crystal & space group & system & functional & remark & result \\
\hline
titanium mononitride & Fm-3m, cubic & periodically ordered alloy containing 1 Cl_N per 8 N lattice sites, neutral Ti8N7Cl cell of symmetry Fm-3m, in tension along [100], other stresses relaxed & r²SCAN & - & transverse strain (perpendicular to the load and to [010], at 15% tensile strain) -2.3 %; transverse strain (perpendicular to the load and to [010], at 17.5% tensile strain) -2.6 %; transverse strain (perpendicular to the load and to [010], at 20% tensile strain) -2.8 %; transverse strain (perpendicular to the load and to [010], at 22.5% tensile strain) -3.1 % \\
Cu & Fm-3m & ordered alloy with Si on 1 of 16 Cu sites, neutral Cu15Si cell of symmetry Im-3m, in tension along [110], other stresses relaxed & r²SCAN & - & transverse strain (perpendicular to the load and to [001], at 10% tensile strain) 3.1 % \\
niobium metal & Im-3m, cubic & in tension along [111], other stresses relaxed & r²SCAN & - & transverse strain (along [1-10], at 25% tensile strain) -6.8 %; transverse strain (along [1-10], at 27.5% tensile strain) -7.2 % \\
hafnium mononitride & Fm-3m, cubic & in tension along [111], other stresses relaxed & r²SCAN & past the first instability in r2SCAN & transverse strain (along [1-10], at 35% tensile strain) -4.1 %; transverse strain (along [1-10], at 37.5% tensile strain) -4.0 %; transverse strain (along [1-10], at 40% tensile strain) -3.9 %; transverse strain (along [1-10], at 42.5% tensile strain) -4.0 %; transverse strain (along [1-10], at 45% tensile strain) -4.0 %; transverse strain (along [1-10], at 47.5% tensile strain) -4.1 % \\
metallic rhodium & Fm-3m, cubic & under a constant hydrostatic pressure of 4 GPa, in tension along [111], other stresses relaxed, stress and strain counted from the hydrostatic state & r²SCAN & run without spin, though a magnetic state lies lower at the highest stress; past the first instability in r2SCAN & transverse strain (along [1-10], at 25% tensile strain) -3.3 %; transverse strain (along [1-10], at 27.5% tensile strain) -3.6 % \\
gallium antimonide & F-43m, cubic & under a constant hydrostatic pressure of 4 GPa, in tension along [100], other stresses relaxed, stress and strain counted from the hydrostatic state & r²SCAN & - & transverse strain (along [010], at 1% tensile strain) -0.3 %; transverse strain (along [010], at 2.5% tensile strain) -0.8 %; transverse strain (along [010], at 5% tensile strain) -1.6 %; transverse strain (along [010], at 7.5% tensile strain) -2.3 %; transverse strain (along [010], at 10% tensile strain) -2.9 %; transverse strain (along [010], at 12.5% tensile strain) -3.4 % \\
tungsten & Im-3m, cubic & periodically ordered alloy containing 1 P_W per 16 W lattice sites, neutral W15P cell of symmetry Pm-3m, in tension along [100], other stresses relaxed & r²SCAN & - & transverse strain (along [010], at 13.9% tensile strain) -4.4 %; transverse strain (along [010], at 15% tensile strain) -4.8 %; transverse strain (along [010], at 16.2% tensile strain) -5.4 %; transverse strain (along [010], at 17.5% tensile strain) -5.9 % \\
magnesium aluminum oxide & Fd-3m, cubic & spinel structure, in tension along [100], other stresses relaxed & r²SCAN & - & transverse strain (perpendicular to the load and to [010], at 1% tensile strain) -0.4 %; transverse strain (perpendicular to the load and to [010], at 2.5% tensile strain) -0.9 %; transverse strain (perpendicular to the load and to [010], at 5% tensile strain) -1.7 %; transverse strain (perpendicular to the load and to [010], at 7.5% tensile strain) -2.4 %; transverse strain (perpendicular to the load and to [010], at 10% tensile strain) -3.0 %; transverse strain (perpendicular to the load and to [010], at 12.5% tensile strain) -3.6 % \\
Si & P63/mmc & hexagonal-diamond structure, in tension along [2-1-10], other stresses relaxed & r²SCAN & - & transverse strain (perpendicular to the load and to [0001], at 1% tensile strain) -0.2 %; transverse strain (perpendicular to the load and to [0001], at 2.5% tensile strain) -0.6 %; transverse strain (perpendicular to the load and to [0001], at 5% tensile strain) -1.2 %; transverse strain (perpendicular to the load and to [0001], at 7.5% tensile strain) -1.9 %; transverse strain (perpendicular to the load and to [0001], at 10% tensile strain) -2.7 %; transverse strain (perpendicular to the load and to [0001], at 12.5% tensile strain) -3.6 % \\
boron phosphide & F-43m, cubic & in tension along [111], other stresses relaxed & r²SCAN & - & transverse strain (perpendicular to the load and to [1-10], at 1% tensile strain) -0.1 %; transverse strain (perpendicular to the load and to [1-10], at 2.5% tensile strain) -0.2 %; transverse strain (perpendicular to the load and to [1-10], at 5% tensile strain) -0.3 %; transverse strain (perpendicular to the load and to [1-10], at 7.5% tensile strain) -0.4 %; transverse strain (perpendicular to the load and to [1-10], at 10% tensile strain) -0.5 %; transverse strain (perpendicular to the load and to [1-10], at 12.5% tensile strain) -0.5 % \\
SrF2 & Fm-3m & fluorite-type structure, in tension along [100], other stresses relaxed & r²SCAN & past the first instability in r2SCAN & transverse strain (along [010], at 32.5% tensile strain) -4.0 %; transverse strain (along [010], at 35% tensile strain) -3.8 %; transverse strain (along [010], at 37.5% tensile strain) -3.4 %; transverse strain (along [010], at 40% tensile strain) -3.0 %; transverse strain (along [010], at 42.5% tensile strain) -2.6 %; transverse strain (along [010], at 45% tensile strain) -2.2 % \\
PdSi & Pnma & MnP-type structure, axes b < a < c, in tension along [100], other stresses relaxed & r²SCAN & past the first instability in r2SCAN & transverse strain (along [010], at 15% tensile strain) -11.4 %; transverse strain (along [010], at 17.5% tensile strain) -13.2 %; transverse strain (along [010], at 20% tensile strain) -14.9 % \\
tungsten carbide & P-6m2, hexagonal & WC-type structure, under a constant hydrostatic pressure of 8 GPa, in tension along [0001], other stresses relaxed, stress and strain counted from the hydrostatic state & r²SCAN & past the first instability in r2SCAN & transverse strain (along [2-1-10], at 15% tensile strain) -2.3 %; transverse strain (along [2-1-10], at 17.5% tensile strain) -2.6 %; transverse strain (along [2-1-10], at 20% tensile strain) -2.9 %; transverse strain (along [2-1-10], at 22.5% tensile strain) -3.4 %; transverse strain (along [2-1-10], at 25% tensile strain) -3.8 %; transverse strain (along [2-1-10], at 27.5% tensile strain) -4.2 % \\
InP & F-43m & ordered alloy with Ga on 1 of 8 In sites, neutral In7GaP8 cell of symmetry F-43m, in tension along [111], other stresses relaxed & r²SCAN & - & transverse strain (along [1-10], at 1% tensile strain) -0.2 %; transverse strain (along [1-10], at 2.5% tensile strain) -0.5 %; transverse strain (along [1-10], at 5% tensile strain) -1.0 %; transverse strain (along [1-10], at 7.5% tensile strain) -1.4 %; transverse strain (along [1-10], at 10% tensile strain) -1.6 %; transverse strain (along [1-10], at 12.5% tensile strain) -1.9 % \\
Pd2Al3 & P-3m1 & D513 structure, in tension along [2-1-10], other stresses relaxed & r²SCAN & past the first instability in r2SCAN & transverse strain (perpendicular to the load and to [01-10], at 15% tensile strain) -2.3 %; transverse strain (perpendicular to the load and to [01-10], at 17.5% tensile strain) -2.6 %; transverse strain (perpendicular to the load and to [01-10], at 20% tensile strain) -2.9 %; transverse strain (perpendicular to the load and to [01-10], at 22.5% tensile strain) -3.3 %; transverse strain (perpendicular to the load and to [01-10], at 25% tensile strain) -3.5 %; transverse strain (perpendicular to the load and to [01-10], at 27.5% tensile strain) -3.9 % \\
Ge & Fd-3m & ordered alloy with Se on 1 of 16 Ge sites, neutral Ge15Se cell of symmetry F-43m, in tension along [111], other stresses relaxed & r²SCAN & - & transverse strain (along [1-10], at 1% tensile strain) -0.3 %; transverse strain (along [1-10], at 2.5% tensile strain) -0.6 %; transverse strain (along [1-10], at 5% tensile strain) -1.1 %; transverse strain (along [1-10], at 7.5% tensile strain) -1.6 %; transverse strain (along [1-10], at 10% tensile strain) -1.9 %; transverse strain (along [1-10], at 12.5% tensile strain) -2.1 % \\